compound  space group  theory  remark  magnetic moment [μB/atom]
RhCaSb  Pnma, #62  r2SCAN  -  0.00
Fe3Sc2Si5  P4/mnc, #128  r2SCAN  the magnetic order is undecided  0.00
BiAcI  Cmcm, #63  r2SCAN+rVV10  -  0.00
ZnInPS  R3m  HSE06  -  0.00
SnCd2Rb2Sb  P4mm, #99  r2SCAN  -  0.00
Zn3Au2Ca  P6/mmm, #191  r2SCAN  -  0.00
NbCsO2F2  P4/mmm, #123  r2SCAN+rVV10  -  0.00
PdTaCu3Te4  Cm, #8  r2SCAN  -  0.00